Within B3LYP-D4/C-PCM, the aqueous cleavage of the Si-Cl bond of Si(SiH3)3-Cl (a cluster model of silicon after a halogen's etch) by acid hydrolysis with H3O⁺ (2 further explicit waters, etchant at 1 mol/L, associative path) (remark: this method missed its lab check; rough, as its top isn't a saddle; probably too high, as the hydronium must stay beside the bond) is found to have a Gibbs energy rise at 25 °C (between the two points that set ωB97M-V's barrier) of 89.7 kJ/mol. the aqueous cleavage of the Al-N bond of AlCl2(H2O)-NH2 (a cluster model of AlN) by HBr (3 further explicit waters, etchant at 1 mol/L, its parts already together, a path on which the metal first binds the new group) was studied in B3LYP-D4/C-PCM (remark: this method missed its lab check; the metal has fewer neighbors than in many solids, so may react far more easily than its film; the metal may hold too few waters; ωB97M-V's barriers on metals are below measured ones), where its Gibbs energy rise at 25 °C (between the two points that set ωB97M-V's barrier) equals 91.1 kJ/mol. the aqueous cleavage of the Si-O bond of SiF3-OSi(OH)3 (a cluster model of SiO2) by F⁻ (no further explicit waters, etchant at 1 mol/L, associative path) was studied in B3LYP-D4/C-PCM (remark: this method missed its lab check; rough, as its top isn't a saddle; with so few waters the barrier may be far off), where its Gibbs energy rise at 25 °C (between the two points that set ωB97M-V's barrier) equals 150.5 kJ/mol. Si–Ge oxidation by HO2⁻(aq) in SiGe modeled as the SiF3-Ge(SiH3)3 cluster (multistep oxidation in 1 M etchant with 3 extra explicit solvent waters) was studied in B3LYP-D4/C-PCM (remark: this method missed its lab check; ωB97M-V's barriers for Ge and SiGe are far above those from measured etch rates), where its Gibbs energy rise at 25 °C (between the two points that set ωB97M-V's barrier) equals 18.5 kJ/mol. the aqueous cleavage of the B-O bond of B(OH)F-OSi(OH)3 (a cluster model of borosilicate glass) by HO2⁻ (keeping its O-O bond) (microsolvated by 3 extra waters, 1 mol/L etchant, associative route) was studied in B3LYP-D4/C-PCM (remark: this method missed its lab check), where its Gibbs energy rise at 25 °C (between the two points that set ωB97M-V's barrier) equals 85.0 kJ/mol. the aqueous cleavage of the Si-P bond of SiH2(OH)-PH2 (a cluster model of phosphorus-doped silicon) by water (helped by NH3) (microsolvated by 3 extra waters, 1 mol/L etchant, associative route) was studied in B3LYP-D4/C-PCM (remark: this method missed its lab check), where its Gibbs energy rise at 25 °C (between the two points that set ωB97M-V's barrier) equals 54.8 kJ/mol. Within B3LYP-D4/C-PCM, the reaction Si(SiH3)(OH)2-SiH3 + OH⁻ (Si-Si cleavage, aqueous, Si cluster model) (microsolvated by 2 extra waters, 1 mol/L etchant, associative route) (remark: this method missed its lab check) is found to have a Gibbs energy rise at 25 °C (between the two points that set ωB97M-V's barrier) of 58.8 kJ/mol. HF-induced splitting of Ti(OH)F2-OTi(OH)3 (TiO2 model cluster) at its Ti–O bond under aqueous conditions (explicit solvation by 3 further H2O, 1 mol dm⁻³ etchant, mechanism in which the metal first coordinates the new ligand) was studied in B3LYP-D4/C-PCM (remark: this method missed its lab check; rough, as its top isn't a saddle; the metal has fewer neighbors than in many solids, so may react far more easily than its film; the metal may hold too few waters; ωB97M-V's barriers on metals are below measured ones; forms with a further bridge, which can be much lower, were left out), where its Gibbs energy rise at 25 °C (between the two points that set ωB97M-V's barrier) equals 46.7 kJ/mol. acid hydrolysis of the W–O bond in the WO3 cluster model WO2(OH)-OWO2OH by aqueous H3O⁺ (6 extra explicit H2O, [etchant] = 1 M, hydrolysis pathway) was studied in B3LYP-D4/C-PCM (remark: this method missed its lab check; the metal has fewer neighbors than in many solids, so may react far more easily than its film; the metal may hold too few waters; ωB97M-V's barriers on metals are below measured ones; forms with a further bridge, which can be much lower, were left out), where its Gibbs energy rise at 25 °C (between the two points that set ωB97M-V's barrier) equals 49.7 kJ/mol. Within B3LYP-D4/C-PCM, HCl-induced splitting of TaO(OH)2-OTaO(OH)2 (Ta2O5 model cluster) at its Ta–O bond under aqueous conditions (microsolvated by 3 additional H2O, c(preassociated etchant) = 1 mol/L, entering ligand first adds to the metal center) (remark: this method missed its lab check; rough, as its top isn't a saddle; the metal has fewer neighbors than in many solids, so may react far more easily than its film; the metal may hold too few waters; ωB97M-V's barriers on metals are below measured ones; forms with a further bridge, which can be much lower, were left out) is found to have a Gibbs energy rise at 25 °C (between the two points that set ωB97M-V's barrier) of 56.6 kJ/mol. the aqueous cleavage of the Si-Si bond of Si(OH)F-Si on an edge of a ten-atom cage cut from silicon and capped with H, as on a (100) face (a cluster model of silicon) by acid hydrolysis with H3O⁺ (microsolvated by 3 extra waters, 1 mol/L etchant, associative route) was studied in B3LYP-D4/C-PCM (remark: this method missed its lab check; probably too high, as the hydronium must stay beside the bond), where its Gibbs energy rise at 25 °C (between the two points that set ωB97M-V's barrier) equals 138.0 kJ/mol. Within B3LYP-D4/C-PCM, the aqueous cleavage of the Ge-Si bond of Ge(OH)2-Si on an edge of a ten-atom cage cut from silicon and capped with H, as on a (100) face, with Si elsewhere (a cluster model of SiGe) by HF (microsolvated by 3 extra waters, 1 mol/L etchant, associative route) (remark: this method missed its lab check; ωB97M-V's barriers for Ge and SiGe are far above those from measured etch rates) is found to have a Gibbs energy rise at 25 °C (between the two points that set ωB97M-V's barrier) of 129.9 kJ/mol. Within B3LYP-D4/C-PCM, aqueous-phase Si–H bond breaking induced by OH⁻ in the SiH(GeH3)F–H cluster representing SiGe (microsolvated by 3 extra waters, 1 mol/L etchant, associative route) (remark: this method missed its lab check; rough, as its top isn't a saddle) is found to have a Gibbs energy rise at 25 °C (between the two points that set ωB97M-V's barrier) of 47.6 kJ/mol. Within B3LYP-D4/C-PCM, the aqueous cleavage of the Al-N bond of AlF2(H2O)-NHAl(OH)2(H2O) (a cluster model of AlN) by HF with H3O⁺ (3 further explicit waters, etchant at 1 mol/L, its parts already together, a path on which the metal first binds the new group) (remark: this method missed its lab check; the metal has fewer neighbors than in many solids, so may react far more easily than its film; the metal may hold too few waters; ωB97M-V's barriers on metals are below measured ones; forms with a further bridge, which can be much lower, were left out) is found to have a Gibbs energy rise at 25 °C (between the two points that set ωB97M-V's barrier) of 47.3 kJ/mol. the aqueous cleavage of the Si-O bond of Si(OSiH3)2(SiH3)-OSiH3 (a cluster model of silicon's native oxide) by H3PO4 (microsolvated by 3 extra waters, 1 mol/L etchant, associative route) was studied in B3LYP-D4/C-PCM (remark: this method missed its lab check), where its Gibbs energy rise at 25 °C (between the two points that set ωB97M-V's barrier) equals 77.9 kJ/mol.